Calculated properties

| Compound | Symmetry | Case | Method | Surface energy [J/m²] |
|---|---|---|---|---|
| La₃Pd₄Ge₄ | Immm, orthorhombic | (112) surface plane | r2SCAN | 1.12 |